elementary step RhF6* → RhF5* + F* on CH3-covered Rh(111) with 6.0 preadsorbed CH3 per nm², A = 1.01 nm² / harmonic transition-state theory on r²SCAN+rVV10//rev-vdW-DF2 (remark: the same calculation in rev-vdW-DF2 missed its lab check on clean surfaces' barriers; the search may have missed a lower arrangement of the layer; any barrier to entering the layer is left out; the slab's lower magnetic state isn't used; may be too fast, as any rise to the separated fragments isn't counted) / log10 of the reactive uptake coefficient at 300 °C, excluding site blocking by the layer 0.0
reaction SiH(CH3)3* → SiH(CH3)2* + CH3* on Mo(110) precovered with 2.3 acac per nm², 1.75 nm² cell, acac: acetylacetonate / harmonic transition-state theory on RPBE//rev-vdW-DF2 (remark: the layer has a lower arrangement that the search missed; only an estimate, as no saddle converged; may be too fast, as any rise to the separated fragments isn't counted; further bonds break past the saddle) / log10 of the reactive uptake coefficient at 300 °C, excluding site blocking by the layer -28.1
the reaction CH3CH2OH* → CH3CH2O* + H* on Ru(0001) precovered with 2.9 PF3 per nm², 1.02 nm² cell / harmonic transition-state theory on r²SCAN+rVV10//rev-vdW-DF2 (remark: the same calculation in rev-vdW-DF2 missed its lab check on clean surfaces' barriers; any barrier to entering the layer is left out) / log10 of the reactive uptake coefficient at 300 °C, excluding site blocking by the layer -0.2
the reaction Ir(Me-amd)(CO)2* → Ir(Me-amd)(CO)* + CO* on Ir(111) precovered with 7.4 Si per nm², 1.61 nm² cell, Me-amd: N,N'-dimethylacetamidinate / harmonic transition-state theory on RPBE//rev-vdW-DF2 (remark: the barrier may be far too high, as the path may not begin at the reactant's lowest pose; may be too fast, as any rise to the separated fragments isn't counted) / common logarithm of the reaction probability per molecule striking the surface from the gas at 300 °C -8.7